First-principles data

formula & space group & theory & remark & lowest Γ-point phonon frequency excluding acoustic modes (imaginary reported as negative) [cm-1] \\
\hline
hexagonal Bi2PtSr6 & #189 & PBEsol & - & 42.27 \\
HfPd5In4 & P4/mmm & PBEsol & - & 35.76 \\
Na5Cl4Br & C2/m & PBEsol & - & 67.55 \\
rhombohedral BaRh2Zn & #160 & PET-OMat-S (machine-learned potential) & - & 50.86 \\
ScPdCuSn & F-43m & PBEsol & - & 99.48 \\
InGaSSe & Pmn21 & PBEsol & - & 44.03 \\
trigonal HfN4Nb2Zr & #156 & PET-MAD-S 1.6 (machine-learned potential) & - & 105.8 \\
monoclinic Ga3InN2Sb2 & #8 & PBEsol & - & 47.30 \\
orthorhombic GaTi3Zn2 & #65 & MACE-MPA-0 (machine-learned potential) & - & 126.4 \\
tetragonal Te4Ti & #124 & PBEsol & - & 66.40 \\
trigonal AtCoO6Ra & #149 & PET-MAD-S 1.6 (machine-learned potential) & - & 80.46 \\
tetragonal CoRu3V4 & #123 & MACE-MPA-0 (machine-learned potential) & - & 82.89 \\
tetragonal BiSn4Te5 & #87 & PBEsol & - & 31.28 \\
orthorhombic Mn2NPY & #63 & PBEsol & doubtful: it relaxed to a cell whose proportions differ from the given one's by over 8% & 131.5 \\
rhombohedral Cl6Li2RbY & #148 & MACE-MPA-0 (machine-learned potential) & - & 43.77 \\
triclinic Au8Ga2Sc & #2 & PBEsol & - & 42.66 \\